Computed values

## Cs2(N3)Br (P4/mbm), holes
r²SCAN+SOC results
Seebeck coefficient at 300 K (doping 1e+18 per cm³): 668 μV/K
Seebeck coefficient at 300 K (doping 1e+19 per cm³): 469 μV/K
Seebeck coefficient at 300 K (doping 1e+20 per cm³): 271 μV/K
Seebeck coefficient at 300 K (doping 1e+21 per cm³): 85 μV/K

## Ho2Te4O11 (C2/c, #15), T = 600 K
DFT (r2SCAN) results
lattice thermal conductivity within one 100 nm grain (a): 1.7 W/(m K)
lattice thermal conductivity within one 100 nm grain (b): 1.3 W/(m K)
lattice thermal conductivity within one 100 nm grain (c): 1.2 W/(m K)

## scandium(III) telluride (R-3, #148)
r²SCAN+rVV10 results
vibrational free energy (50 K): 24 meV/atom
vibrational free energy (100 K): 19 meV/atom
vibrational free energy (200 K): -5 meV/atom
vibrational free energy (298 K): -40 meV/atom
vibrational free energy (600 K): -192 meV/atom
vibrational free energy (1000 K): -453 meV/atom

## CoIn3 (P42/mnm, #136), T = 600 K
DFT (r2SCAN) results
remark: metallic, and in good metals electrons carry most of the heat; by r2SCAN, their part is 17 W/(m K) at 300 K; the lattice part leaves out scattering by electrons, so may be too high
lattice thermal conductivity (a): 0.98 W/(m K)
lattice thermal conductivity (b): 0.98 W/(m K)
lattice thermal conductivity (c): 0.85 W/(m K)

## MnInO3 (P63/mmc)
r²SCAN+U results
remark: has imaginary modes
most imaginary phonon frequency: -41 cm-1
highest phonon frequency: 721 cm-1

## CdC2O2N2H6I2 (P-1, #2), electron carriers
HSE06+SOC results
Seebeck coefficient at 300 K (doping 1e+18 per cm³): -613 μV/K
Seebeck coefficient at 300 K (doping 1e+19 per cm³): -415 μV/K
Seebeck coefficient at 300 K (doping 1e+20 per cm³): -221 μV/K
Seebeck coefficient at 300 K (doping 1e+21 per cm³): -61 μV/K

## Zr2Al3C4 (P63/mmc, #194)
DFT (r2SCAN) results
calculated band gap: 0.00 eV

## Sr2CaWO6 (P21/c)
DFT (r2SCAN) results
electronic permittivity: 3.98
ionic permittivity: 15.8
refractive index: 2.00
birefringence: 0.018
reflectance below the gap: 0.110
electronic polarisability: 16.5 Å³ per formula unit

## La4YN5 (I4, #79), electron carriers
r²SCAN+SOC results
remark: The undoped crystal's own electrons and holes change the coefficient by 10 μV/K or more up to 10¹⁸ per cm³ at 600 K and up to 10¹⁹ at 900 K, and the second set's often at heavier doping and lower temperature too. Those values hang on the gap, and on giving electrons and holes the same relaxation time. r2SCAN usually makes a gap too narrow. HSE06 gives these bands a gap of 0.92 eV
highest power factor over relaxation time (300 K): 3.3 ×10¹⁰ W/(m K² s)
highest power factor over relaxation time (600 K): 8.8 ×10¹⁰ W/(m K² s)
highest power factor over relaxation time (900 K): 16 ×10¹⁰ W/(m K² s)

## D019 Fe3Ge (P63/mmc)
DFT-PBEsol results
resistivity at 300 K: 19.0 μΩ cm

## Mg5ZnO6 (C2/m, #12), T = 300 K
DFT (r2SCAN) results
frequency below which heat is carried in 100 nm grains (50%): 219 cm-1
frequency below which heat is carried in 100 nm grains (90%): 441 cm-1

## GaAl2P3 (Cc)
DFT (r2SCAN) results
remark: without LO-TO splitting
highest zone-center phonon: 444 cm-1

## Ir3Si2 (P-3m1)
DFT (r2SCAN) results
highest phonon frequency: 469 cm-1
mean phonon frequency: 226 cm-1
Debye temperature of the mean phonon frequency: 434 K
widest phonon gap: 93 cm-1
zero point energy: 42.1 meV/atom
isochoric specific heat at 298 K: 0.175 J/(g K)

## CaMg2VF8 (Cmmm)
r²SCAN+U results
mean phonon frequency (Ca): 252 cm-1
mean phonon frequency (Mg): 331 cm-1
mean phonon frequency (V): 263 cm-1
mean phonon frequency (F): 291 cm-1

## SrAgScS3 (P21/m, #11)
r²SCAN+SOC results
remark: The undoped crystal's own electrons and holes change the coefficient by 10 μV/K or more up to 10¹⁸ per cm³ at 900 K, and the second set's often at heavier doping and lower temperature too. Those values hang on the gap, and on giving electrons and holes the same relaxation time. r2SCAN usually makes a gap too narrow. HSE06 gives these bands a gap of 1.61 eV
undoped conductivity over relaxation time (600 K): 0.00037 ×10¹⁸ per Ω m s
undoped conductivity over relaxation time (900 K): 0.016 ×10¹⁸ per Ω m s

## GaRhF6 (R-3, #148), T = 600 K
DFT (r2SCAN) results
median free path (heat carriers): 19 nm
median speed (heat carriers): 3.6 km/s
median lifetime (heat carriers): 5.0 ps